Computed values

Q: What does r2SCAN+rVV10 give for the Ir (100)–ML ZrS2 interface (remark: the sheet didn't stay whole)?
A: The unrelaxed work of separation is 2.357 J/m², the spacing is 2.071 Å, the work function of the contact is 5.745 eV and the change of vacuum level on adding the sheet is -0.588 eV.

Q: What does r2SCAN+rVV10 give for Ag (001) deposited on BaO-ended BaTiO3 (001) (cubic perovskite structure) (remark: this method failed a lab check: a work of adhesion's change between two substrates)?
A: The work of separation is 0.54 J/m², the work of adhesion (at most twice the metal's surface energy) is 0.54 J/m² and the contact angle is 126 degrees.

Q: What does r2SCAN+rVV10 with HSE06 band edges give for the Bi (0001)–ML ZrS2 interface (remark: this method failed a lab check: a barrier's change between two contacts, against spectra)?
A: The electron barrier is 0.247 eV and the hole barrier is 1.74 eV.

Task: estimate the DFT (r2SCAN) result for Sr3Tc on amorphous SiO2 (remark: a learned potential made the glass).
Answer: effective work function 2.840 eV and work function of the parted electrode 2.506 eV

Task: estimate the hybrid DFT (HSE06) result for Pt/GaN junction, Pt(311) on GaN(10-10), with In_Ga at the interface (at a coverage of 2.02 × 10¹⁴ atoms cm⁻²) (remark: an idealized interface; the same calculation in r2SCAN failed its lab check on Si and Ge).
Answer: electron barrier 2.08 eV and hole barrier 1.11 eV

Task: estimate the DFT (r2SCAN) result for the interface between crystalline Ti3Tl and amorphous ZrO2 (remark: a learned potential made the glass; this method failed its lab check).
Answer: effective work function 3.544 eV

Q: What does r2SCAN with hybrid band edges give for the ML MoS2/amorphous P2O5 interface (remark: a learned potential made the glass; this method failed its lab check)?
A: The electron barrier is 2.733 eV and the hole barrier is 4.087 eV.

Q: What does r2SCAN+rVV10 with HSE06 band edges give for P6/mmm LaCu2(10-11) on P63/mmc MoSe2(0001) (remark: this method failed a lab check: a barrier's change between two metals on one substrate)?
A: The electron barrier is 0.39 eV and the hole barrier is 1.01 eV.